[PET-OMat-S (machine-learned potential)] hexagonal NbMoSe4 in P-6m2, no. 187, neutral interstitial Nb (Nb_{i}), pure-element reservoirs, 24-atom supercell (remark: doubtful: it includes the strain energy of another functional's geometry): formation energy = 1.24 eV
[SevenNet-0 (machine-learned potential)] trigonal Hf3SnSe8 in P-3m1, no. 164, neutral Hf-site vacancy (V_{Hf}), pure-element reservoirs, 36-atom supercell (remark: doubtful: it includes the strain energy of another functional's geometry): formation energy = 5.62 eV
[MACE-MPA-0 (machine-learned potential)] monoclinic IrCoSi2 in P21, no. 4, neutral antisite Si on the Co sublattice (Si_{Co}), pure-element reservoirs, 32-atom supercell: formation energy = 2.93 eV
[DFT-LDA] InAl5As6 in P3m1, neutral Al vacancy (site 3 of 5), 48-atom cell, from the pure elements: formation energy = 4.00 eV
[DFT (PBEsol)] hexagonal ScAuGe in P63mc, no. 186, neutral antisite Au on the Sc sublattice (Au_{Sc}), pure-element reservoirs, 36-atom supercell: formation energy = 3.03 eV
[DFT (PBE)] trigonal CSi2 in P3m1, no. 156, neutral antisite C on the Si sublattice (C_{Si}) (next to 4 C), 24-atom cell, Si-rich growth conditions: formation energy = 3.85 eV
[rev-vdW-DF2] trigonal Sc2Ge2Te5 in P-3m1, no. 164, neutral Cu interstitial defect (Cu_{i}), pure-element reservoirs, 36-atom supercell: formation energy = 0.67 eV
[PET-OMat-S (machine-learned potential)] Ta2TiC3 in I4/mmm, neutral Ti vacancy, 30-atom cell, from the pure elements: formation energy = 5.23 eV
[SevenNet-l3i5 (machine-learned potential)] germanium-I, neutral H interstitial defect (H_{i}), pure-element reservoirs, 32-atom supercell: formation energy = 0.82 eV
[PW91] GaAlN2 in P3m1, neutral Ga interstitial, 36-atom cell, from the pure elements (remark: doubtful: it includes the strain energy of another functional's geometry): formation energy = 9.35 eV
[PET-MAD-S 1.6 (machine-learned potential)] cubic NaMg4Sc in F-43m, no. 216, neutral C interstitial defect (C_{i}), pure-element reservoirs, 24-atom supercell: formation energy = 0.74 eV
[DFT (r2SCAN)] rhombohedral dialuminum trisulfide (Al2S3) in R-3c, no. 167, neutral Al-site vacancy (V_{Al}), 30-atom cell, S-rich growth conditions (remark: doubtful: it includes the strain energy of another functional's geometry): formation energy = 3.53 eV
[WC] monoclinic Ga2AlSb3 in Pm, no. 6, neutral Sb-site vacancy (V_{Sb}) (site 4 of 6), pure-element reservoirs, 24-atom supercell (remark: doubtful: it includes the strain energy of another functional's geometry): formation energy = 2.74 eV
[r2SCAN+D3(BJ)] HfPtS2Se2 in Pm, neutral Hf vacancy, 24-atom cell, from the pure elements: formation energy = 8.19 eV
[DFT (PBEsol)] orthorhombic HfZr2AlC4 in Pmmm, no. 47, neutral antisite Al on the Hf sublattice (Al_{Hf}), pure-element reservoirs, 32-atom supercell: formation energy = 3.87 eV
[LAK] α-Ga4GeO8, neutral interstitial O (O_{i}), pure-element reservoirs, 26-atom supercell (remark: doubtful: it includes the strain energy of another functional's geometry): formation energy = 2.08 eV